We ran r2SCAN on SmCu2Sn2 (P4/nmm) and found that its D(E$_F$) with spin-orbit interaction is 0.31 per eV per atom.

When Ca$_4$IrZn$_3$ (Pmm2) is calculated with r2SCAN, the D(E$_F$) with spin-orbit interaction is 0.60 per eV per atom and the spin-orbit-corrected cohesive energy E$_{coh}$ is 2.70 eV atom⁻¹.

We ran r2SCAN on Hf$_2$TaNi$_9$ (P4/mmm) and found that its D(E$_F$) with spin-orbit interaction is 0.75 per eV per atom and its spin-orbit-corrected cohesive energy E$_{coh}$ is 5.43 eV atom⁻¹.

We ran r2SCAN on LaCoSn$_5$ (P4/mmm) and found that its D(E$_F$) with spin-orbit interaction is 0.41 per eV per atom.